Task: estimate the r2SCAN result for rhombohedral MnCo5Al4 [R-3m].
Answer: shear modulus 118 GPa and Young's modulus 293 GPa

Task: estimate the r2SCAN result for η-Ti3Zn3O.
Answer: shear modulus 96 GPa and Young's modulus 236 GPa